DFT results

Crystal	Symmetry	Functional	Result
orthorhombic LaPt2Si	Cmcm	r2SCAN	mean net atomic charge of La from Bader analysis 1.67 e; mean net atomic charge of Pt from Bader analysis -1.34 e; mean net atomic charge of Si from Bader analysis 1.01 e
cubic TaCoGe	F-43m	r2SCAN	mean net atomic charge of Ta from Bader analysis 1.38 e; mean net atomic charge of Co from Bader analysis -0.94 e; mean net atomic charge of Ge from Bader analysis -0.43 e